Computed values

compound; case; method; remark; initial-state O 1s binding-energy shift (relative to its element's mean in the defect-free film) [eV]; initial-state O 1s binding-energy shift (relative to the same atom without the defect) [eV]
InGaZnO₄ quenched into the amorphous state at 3 K ps⁻¹; "O atom (bonded to 1 In, 1 Ga and 2 Zn; 3.27 Å from the defect) at an O vacancy (charge 0; the missing O was bonded to 2 In and 1 Ga; nearest metals In at 1.4 Å, In at 2.3 Å, Ga at 2.4 Å, In at 3.1 Å and Zn at 3.2 Å)"; r2SCAN; "not checked against measurements; a learned potential made the glass; with the core hole its sign may differ"; -0.07; 0.05
amorphous In-Ga-Zn oxide (In:Ga:Zn = 5:1:6); "O atom (bonded to 1 In and 3 Zn; 3.98 Å from the defect) at an O vacancy holding two H (charge +2; as one H on metal and a hydroxyl; the missing O was bonded to 1 In and 2 Zn; nearest metals Zn at 1.9 Å, Zn at 2.0 Å, In at 2.2 Å, Zn at 2.7 Å and Zn at 3.1 Å)"; r2SCAN; "not checked against measurements; a learned potential made the glass; without the cell's charged background, about 0.2 eV higher per unit of positive charge; with the core hole its sign may differ"; -0.28; -0.04